Calculated properties

According to transition-state theory on ωB97M(2)//PBE0-D3(BJ), the gas-phase reaction TeI2 + H2O → TeI(OH) + HI (remark: not checked against measurements; the barrier from the reactants' complex may be much higher) has a log10 of the reaction frequency per molecule (s⁻¹) in 100 Pa of co-reactant at 200 °C of -13.9, a log10 of the reaction frequency per molecule (s⁻¹) in 100 Pa of co-reactant at 300 °C of -11.0 and a log10 of the reaction frequency per molecule (s⁻¹) in 100 Pa of co-reactant at 400 °C of -9.0. According to HSE06-D3(BJ)//r2SCAN+rVV10, the etch step (*Si)SiBr3 → *SiBr + SiBr2(g) (SiBr2 leaving) on Si(111) with every top Si atom bearing a single H (in-plane supercell area: 1.15 nm2) (remark: r2SCAN+rVV10 missed its lab check on desorption) has a net reaction energy after product desorption of 2.01 eV and an energy to desorb the gaseous product of 0.52 eV. At the r2SCAN level, a Ga atom (bonded to 4 O; 3.84 Å from the defect) at interstitial H (charge -1; as a hydroxyl; nearest metals Zn at 2.5 Å, In at 2.7 Å, In at 2.7 Å, Zn at 3.1 Å and In at 3.3 Å) in a-InGaZnO₄ at a low density of 5.24 g/cm³ (remark: such values missed their lab check; a learned potential made the glass; it may ionize in a larger cell; metals trap two of the electrons, and in HSE06 such forms are almost never as stable as charge +1; includes a lasting rearrangement of the glass) shows a ⁷¹Ga C_Q of 15.4 MHz and a quadrupolar asymmetry of 0.58. At the rev-vdW-DF2 level, C₂H₂* dissociation to CHC* and H* on the Al/Ni-terminated NiAl(110) surface at a preadsorbed Al coverage of 12.8 nm⁻² (periodic surface cell of 0.94 square nanometres) (remark: not checked against measurements; an adsorbed state may be short-lived) shows a reaction energy for separately adsorbed reactants and products of 0.78 eV. According to ωB97M-V//ωB97X-D3(BJ), the gas-phase dissociation ZrCl(NMe2)⁻ → ZrCl + NMe2⁻ (remark: not checked against measurements; a ground state's spin is unsure) has a dissociation energy D_0 of 4.42 eV. According to LC-ωPBE-D3(BJ)/SMD//B3LYP-D4, the aqueous cleavage of the Si-N bond of Si(NH2)2F-NHSiH3 (a cluster model of silicon nitride) by water (helped by H2PO4⁻) (3 further explicit waters, etchant at 1 mol/L, associative path) (remark: this method missed its lab check; the change with temperature is unreliable; ωB97M-V's Si-N barriers are far below those from measured etch rates) has a per-bond log10 TST rate (rate in s⁻¹) for 1 M etchant at T = 80 °C of 5.7 and a per-bond log10 TST rate (rate in s⁻¹) for 1 M etchant at T = 160 °C of 5.1. At the optB88-vdW//PBE0-D3(BJ) level, the gas-phase reaction Ir(EtCp)(cod) → Ir(cyclo[C(CH2)CHCHCHCH])(cod) + CH3 (cod: 1,5-cyclooctadiene) (remark: not checked against measurements) shows a molar reaction enthalpy at 298 K of 309.0 kJ/mol. According to r2SCAN, the Cl-N pair (Cl on Cu's site and interstitial N) in Cu (Fm-3m) (108-site supercell) (remark: not checked against measurements) has a maximum binding energy among the configurations examined (attraction positive) of 0.331 eV.